Simulation summary

[r²SCAN] ordered W₀.₅Mo₀.₅Al₅ (No. 149), neutral aluminum vacancy (site 2 of 5), supercell size: 36 atoms (remark: doubtful: the average over energy may be far from the value at the Fermi level itself, and can even change the other way): N(E) within ~0.4 eV of E_F = 0.292 states/eV per atom